Computed values

gaseous Al(acac)Cl2, acac: acetylacetonate by ωB97X-D3(BJ) => permanent electric dipole moment (μ) 7.40 D
gaseous TaCl4(OCH2CF3) by PBE0-D3(BJ) => magnitude of the dipole moment 2.43 D, energy of the highest occupied molecular orbital -8.94 eV, theoretical ΔE_HOMO-LUMO 6.01 eV, E_ZPVE 139.4 kJ mol⁻¹, S°(298 K) 513 J/(mol K), harmonic wavenumber of the strongest infrared band 1217 cm^-1
isolated Ca⁰–Ba⁰ atom pair, sign convention: + for a positive Ba end, state: lowest found by scalar-relativistic r²SCAN => net electric dipole at a pair distance of 2.2 Å 1.98 D, net electric dipole at a pair distance of 2.4 Å 3.45 D, net electric dipole at a pair distance of 2.6 Å 4.32 D, net electric dipole at a pair distance of 2.8 Å 4.85 D, net electric dipole at a pair distance of 3 Å 5.29 D, net electric dipole at a pair distance of 3.25 Å 5.71 D
an isolated pair of neutral F and Sb atoms, lowest electronic state found, positive if the Sb end is positive by scalar-relativistic r²SCAN => net electric dipole at a pair distance of 1.1 Å -2.66 D, net electric dipole at a pair distance of 1.2 Å -2.08 D, net electric dipole at a pair distance of 1.3 Å -1.52 D, net electric dipole at a pair distance of 1.4 Å -0.95 D, net electric dipole at a pair distance of 1.5 Å -0.36 D, net electric dipole at a pair distance of 1.6 Å 0.24 D
gaseous TiBr by PBE0-D3(BJ) => magnitude of the dipole moment 4.26 D, energy of the highest occupied molecular orbital -5.22 eV, theoretical ΔE_HOMO-LUMO 3.12 eV, E_ZPVE 1.8 kJ mol⁻¹, S°(298 K) 262 J/(mol K), harmonic wavenumber of the strongest infrared band 307 cm^-1
gaseous PtH(CH3O)(CH3)2(cod), cod: 1,5-cyclooctadiene by ωB97X-D3(BJ) => permanent electric dipole moment (μ) 4.35 D
gaseous WF2(NH2), name: amidodifluorotungsten by ωB97M-V without VV10//ωB97X-D3(BJ) (remark: a ground state's spin is unsure) => magnitude of the dipole moment 2.08 D
gaseous TiF3(OH) by PBE0-D3(BJ) => magnitude of the dipole moment 2.38 D, energy of the highest occupied molecular orbital -10.58 eV, theoretical ΔE_HOMO-LUMO 8.07 eV, E_ZPVE 51.2 kJ mol⁻¹, S°(298 K) 345 J/(mol K), harmonic wavenumber of the strongest infrared band 3944 cm^-1
gaseous AlCl(OMe), name: chloro(methoxo)aluminium by ωB97M-V without VV10//ωB97X-D3(BJ) => magnitude of the dipole moment 1.00 D
gaseous InH2(tBu), name: (tert-butyl)dihydridoindium by ωB97M-V without VV10//ωB97X-D3(BJ) => magnitude of the dipole moment 0.72 D
gaseous [InMe2(OH)]2 by PBE0-D3(BJ) => magnitude of the dipole moment 0.01 D, energy of the highest occupied molecular orbital -7.07 eV, theoretical ΔE_HOMO-LUMO 6.39 eV, E_ZPVE 446.5 kJ mol⁻¹, S°(298 K) 545 J/(mol K), harmonic wavenumber of the strongest infrared band 413 cm^-1
gaseous SbEt by PBE0-D3(BJ) => magnitude of the dipole moment 1.00 D, energy of the highest occupied molecular orbital -5.94 eV, theoretical ΔE_HOMO-LUMO 3.47 eV, E_ZPVE 168.8 kJ mol⁻¹, S°(298 K) 307 J/(mol K), harmonic wavenumber of the strongest infrared band 3034 cm^-1
gaseous SiHMe2, name: hydridodimethylsilicon by ωB97M-V without VV10//ωB97X-D3(BJ) => magnitude of the dipole moment 0.85 D
isolated Zr⁰–Sb⁰ atom pair, sign convention: + for a positive Sb end, state: lowest found by scalar-relativistic r²SCAN => net electric dipole at a pair distance of 1.4 Å -1.85 D, net electric dipole at a pair distance of 1.5 Å -1.78 D, net electric dipole at a pair distance of 1.6 Å -0.67 D, net electric dipole at a pair distance of 1.8 Å -2.11 D, net electric dipole at a pair distance of 2 Å -3.52 D, net electric dipole at a pair distance of 2.2 Å -4.47 D
gaseous Si(NEtMe)(OMe)2, name: (ethylmethylamido)dimethoxosilicon by ωB97M-V without VV10//ωB97X-D3(BJ) => magnitude of the dipole moment 1.21 D
isolated Tc⁰–Os⁰ atom pair, sign convention: + for a positive Os end, state: lowest found by scalar-relativistic r²SCAN => net electric dipole at a pair distance of 0.35 Å 2.11 D, net electric dipole at a pair distance of 0.4 Å -4.14 D, net electric dipole at a pair distance of 0.45 Å 0.36 D, net electric dipole at a pair distance of 0.5 Å -0.83 D, net electric dipole at a pair distance of 0.6 Å -3.63 D, net electric dipole at a pair distance of 0.7 Å 0.70 D